Calculated properties

Task: estimate the r²SCAN result for Ga diffusion in bulk hcp Ru (remark: this method missed its lab check).
Answer: activation energy including any defect formation 4.66 eV

Task: estimate the RPBE result for Cl diffusion along the Σ3(111)[1-10] symmetric tilt GB in fcc Cu (remark: the same calculation in r2SCAN missed its lab check).
Answer: activation energy including any defect formation (along [1-10]) 1.17 eV, activation energy including any defect formation (along [11-2]) 1.17 eV, activation energy in the easiest direction minus the bulk's -0.07 eV and activation energy in the easiest direction minus the bulk's, plus the segregation energy -0.06 eV

Q: What does GGA-PBEsol give for migration of iridium in the plane of the coincidence interface between Rh(111) and the Ti-terminated (111) face of TiN (matched at 16:13 surface cells, rotated by 13.9°, TiN strained by -0.4% and -0.4%) (remark: the same calculation in r2SCAN missed its lab check; an idealized interface; metastable, as the host can rebuild around the defect)?
A: The activation energy including any defect formation (along [-101]) is 3.68 eV, the activation energy including any defect formation (along [1-21]) is 3.68 eV, the activation energy in the easiest direction minus the bulk's is -0.77 eV and the activation energy in the easiest direction minus the bulk's, plus the segregation energy is -0.80 eV.

Q: What does GGA-PBEsol give for aluminum interfacial diffusion at the coincidence-lattice interface of Ru(0001) against N-terminated TiN(111) (matched at 16:13 surface cells, rotated by 13.9°, TiN strained by 0.3% and 0.3%) (remark: the same calculation in r2SCAN missed its lab check; an idealized interface)?
A: The activation energy including any defect formation (along [2-1-10]) is 3.71 eV, the activation energy including any defect formation (along [01-10]) is 3.71 eV, the activation energy in the easiest direction minus the bulk's is -1.33 eV and the activation energy in the easiest direction minus the bulk's, plus the segregation energy is -2.33 eV.

Q: What does r²SCAN give for migration of germanium in the plane of the coincidence interface between Cu(111) and the Ti-terminated (111) face of TiN (matched at 4:3 surface cells, rotated by 30°, TiN strained by -2.4% and -2.4%) (remark: this method missed its lab check; an idealized interface)?
A: The activation energy including any defect formation (along [-101]) is 1.43 eV and the activation energy including any defect formation (along [1-21]) is 1.43 eV.

Task: estimate the RPBE result for B diffusion along the Σ5 (001) twist grain boundary in bcc W (remark: the same calculation in r2SCAN missed its lab check).
Answer: activation energy including any defect formation (along [310]) 2.01 eV, activation energy including any defect formation (along [-130]) 1.99 eV, activation energy in the easiest direction minus the bulk's 0.43 eV and activation energy in the easiest direction minus the bulk's, plus the segregation energy -3.63 eV

Q: What does RPBE give for S diffusion along the Σ3(111)[1-10] symmetric tilt GB in fcc Rh (remark: the same calculation in r2SCAN missed its lab check)?
A: The activation energy including any defect formation (along [1-10]) is 2.00 eV, the activation energy including any defect formation (along [11-2]) is 2.00 eV, the activation energy in the easiest direction minus the bulk's is -0.08 eV and the activation energy in the easiest direction minus the bulk's, plus the segregation energy is -0.16 eV.

Task: estimate the r²SCAN result for interfacial diffusion of Mg at the Cu(111)/α-Al2O3(0001) coincidence interface with Al termination (matched at 13:4 surface cells, rotated by 13.9°, Al2O3 strained by -4.2% and -4.2%) (remark: this method missed its lab check; an idealized interface; metastable, as the host can rebuild around the defect; the cell's two interfaces act on each other across the thin layer).
Answer: activation energy including any defect formation (along [-101]) 1.74 eV, activation energy including any defect formation (along [1-21]) 1.74 eV, activation energy in the easiest direction minus the bulk's -0.05 eV and activation energy in the easiest direction minus the bulk's, plus the segregation energy -2.30 eV

Task: estimate the GGA-PBEsol result for O diffusion along the coincidence interface of Cu(111) with Ru(0001) (matched at 13:12 surface cells, rotated by 16.1°, Ru strained by -2.7% and -2.7%) (remark: the same calculation in r2SCAN missed its lab check; an idealized interface; metastable, as the host can rebuild around the defect).
Answer: activation energy including any defect formation (along [-101]) 1.05 eV, activation energy including any defect formation (along [1-21]) 1.05 eV, activation energy in the easiest direction minus the bulk's 0.48 eV and activation energy in the easiest direction minus the bulk's, plus the segregation energy -0.43 eV

Q: What does r²SCAN give for grain boundary diffusion of Cu along the Σ5 (210)[001] symmetric tilt grain boundary in fcc Ir (remark: this method missed its lab check)?
A: The activation energy including any defect formation (along [001]) is 2.23 eV, the activation energy including any defect formation (along [1-20]) is 2.85 eV, the activation energy in the easiest direction minus the bulk's is -1.79 eV and the activation energy in the easiest direction minus the bulk's, plus the segregation energy is -2.01 eV.

Q: What does RPBE give for Th diffusion along the coherent interface of Ir(111) with Ru(0001) (matched at 1:1 surface cells, rotated by 0°, Ru strained by 0.5% and 0.5%) (remark: the same calculation in r2SCAN missed its lab check; an idealized interface)?
A: The activation energy including any defect formation (along [-101]) is 2.90 eV, the activation energy including any defect formation (along [1-21]) is 2.90 eV, the activation energy in the easiest direction minus the bulk's is 0.04 eV and the activation energy in the easiest direction minus the bulk's, plus the segregation energy is 0.06 eV.

Task: estimate the RPBE result for grain boundary diffusion of C along the Σ5 (210)[001] symmetric tilt grain boundary in fcc Au (remark: the same calculation in r2SCAN missed its lab check).
Answer: activation energy including any defect formation (along [001]) 0.39 eV, activation energy including any defect formation (along [1-20]) 0.46 eV, activation energy in the easiest direction minus the bulk's -0.11 eV and activation energy in the easiest direction minus the bulk's, plus the segregation energy -0.70 eV